Calculations on Cu3Al (space group Pmmn) (0.2 at.% excess Al, with the a axis shorter than b) with RPBE + transition-state theory with r2SCAN vibrations (remark: the same calculation in r2SCAN missed its lab check on diffusion in compounds; leaves out a mechanism that could be faster; a lower path may exist) yield an Arrhenius activation energy of the a-axis net-transport diffusion coefficient (not the tracer one) of Al at 300 °C of 1.56 eV, a log10 D_Al (cm²/s) at 100 °C, ∥ a, net transport, not tracer of -24.4, a log10 D_Al (cm²/s) at 300 °C, ∥ a, net transport, not tracer of -17.4 and a log10 D_Al (cm²/s) at 400 °C, ∥ a, net transport, not tracer of -15.3.
Calculations on Al3Ta (space group I4/mmm) (stoichiometric crystal, D022 structure) with RPBE + transition-state theory with r2SCAN vibrations (remark: the same calculation in r2SCAN missed its lab check on diffusion in compounds; a lower path may exist) yield an Arrhenius activation energy of the c-axis mass-transport diffusion coefficient of Al (not the tracer coefficient) at 300 °C of 2.56 eV, a lg D of Al parallel to c at 100 °C, mass-transport diffusivity rather than tracer diffusivity, D in cm² s⁻¹ of -35.6, a lg D of Al parallel to c at 300 °C, mass-transport diffusivity rather than tracer diffusivity, D in cm² s⁻¹ of -23.6 and a lg D of Al parallel to c at 400 °C, mass-transport diffusivity rather than tracer diffusivity, D in cm² s⁻¹ of -20.2.
Calculations on Al5W (space group P6322) (0.2 at.% excess W) with r2SCAN + transition-state theory with r2SCAN vibrations (remark: this method missed its lab check on diffusion in compounds; a lower path may exist) yield an E_a of Al net-transport diffusivity (not tracer) at 300 °C, ⊥ c of 1.78 eV, a log10 of the mass-transport (not tracer) diffusion coefficient of Al in cm²/s at 100 °C in the basal plane of -26.0, a log10 of the mass-transport (not tracer) diffusion coefficient of Al in cm²/s at 300 °C in the basal plane of -17.6, a log10 of the mass-transport (not tracer) diffusion coefficient of Al in cm²/s at 400 °C in the basal plane of -15.3, a D_0,⟂c(Al), net-transport diffusion coefficient, not tracer of 0.01 cm²/s and a V_a of basal-plane D_Al (net-transport diffusivity, not tracer) of 0.87 atomic volumes.
With r2SCAN + transition-state theory with r2SCAN vibrations, we obtain for Al3Sc (scandium trialuminide) (space group Pm-3m) (stoichiometric compound) (remark: this method missed its lab check on diffusion in compounds; a lower path may exist) a local Arrhenius slope at 300 °C, as an activation energy, of the net-transport (not tracer) diffusivity of Al of 2.32 eV, a log10 of the mass-transport (non-tracer) diffusion coefficient of Al in cm²/s at 100 °C of -32.7, a log10 of the mass-transport (non-tracer) diffusion coefficient of Al in cm²/s at 300 °C of -21.8, a log10 of the mass-transport (non-tracer) diffusion coefficient of Al in cm²/s at 400 °C of -18.8, a pre-exponential factor of the net-transport (not tracer) diffusion coefficient of Al of 0.03 cm²/s and a V_a of D_Al (net-transport diffusivity, not tracer) of 1.08 atomic volumes.
Calculations on Ru2Al3 (space group I4/mmm) (0.2 atomic percent excess ruthenium) with RPBE + transition-state theory with r2SCAN vibrations (remark: the same calculation in r2SCAN missed its lab check on diffusion in compounds; uses lower magnetic states in which it wasn't relaxed; a lower path may exist) yield an E_a of Al net-transport diffusivity (not tracer) at 300 °C, ⊥ c of 1.71 eV, a log10 of the mass-transport (not tracer) diffusion coefficient of Al in cm²/s at 100 °C in the basal plane of -27.0, a log10 of the mass-transport (not tracer) diffusion coefficient of Al in cm²/s at 300 °C in the basal plane of -18.9 and a log10 of the mass-transport (not tracer) diffusion coefficient of Al in cm²/s at 400 °C in the basal plane of -16.7.
With RPBE + transition-state theory with r2SCAN vibrations, we obtain for CuAl (space group C2/m) (0.2 at.% excess Cu, cell with β = 125°) (remark: the same calculation in r2SCAN missed its lab check on diffusion in compounds; leaves out a mechanism that could be faster; a lower path may exist) an Arrhenius activation energy of the c-axis mass-transport diffusion coefficient of Al (not the tracer coefficient) at 300 °C of 1.49 eV, a lg D of Al parallel to c at 100 °C, mass-transport diffusivity rather than tracer diffusivity, D in cm² s⁻¹ of -21.9, a lg D of Al parallel to c at 300 °C, mass-transport diffusivity rather than tracer diffusivity, D in cm² s⁻¹ of -15.0 and a lg D of Al parallel to c at 400 °C, mass-transport diffusivity rather than tracer diffusivity, D in cm² s⁻¹ of -13.0.
With PBEsol + transition-state theory with r2SCAN vibrations, we obtain for NiAl (nickel monoaluminide) (space group Pm-3m) (stoichiometric compound) (remark: the same calculation in r2SCAN missed its lab check on diffusion in compounds; a lower path may exist) a local Arrhenius slope at 300 °C, as an activation energy, of the net-transport (not tracer) diffusivity of Al of 3.25 eV, a log10 of the mass-transport (non-tracer) diffusion coefficient of Al in cm²/s at 100 °C of -44.7, a log10 of the mass-transport (non-tracer) diffusion coefficient of Al in cm²/s at 300 °C of -29.4 and a log10 of the mass-transport (non-tracer) diffusion coefficient of Al in cm²/s at 400 °C of -25.1.
With RPBE + transition-state theory with r2SCAN vibrations, we obtain for Al3Y (space group P63/mmc) (stoichiometric compound) (remark: the same calculation in r2SCAN missed its lab check on diffusion in compounds; a lower path may exist) an E_a of Al net-transport diffusivity (not tracer) at 300 °C, ⊥ c of 3.15 eV, a log10 of the mass-transport (not tracer) diffusion coefficient of Al in cm²/s at 100 °C in the basal plane of -41.5, a log10 of the mass-transport (not tracer) diffusion coefficient of Al in cm²/s at 300 °C in the basal plane of -26.7 and a log10 of the mass-transport (not tracer) diffusion coefficient of Al in cm²/s at 400 °C in the basal plane of -22.5.